Compound & Symmetry & Functional & Remark & Formation energy [eV/atom] & expt. \\
\hline
AsAlO$_{3}$ & No. 160 & PBEsol+D3(BJ) & - & -2.2 & - \\
SnS$_{2}$ & No. 227 & DFT-LDA & - & -0.5 & SnS2 (P-3m1): formation enthalpy = -167 kJ/mol (298 K) \\
Ta$_{2}$S$_{5}$ & No. 25 & GGA-PBEsol & doubtful: it includes the strain energy of another functional's geometry & -0.7 & - \\
HfZrO4 & Pmmm & GGA-PBEsol & - & -3.6 & - \\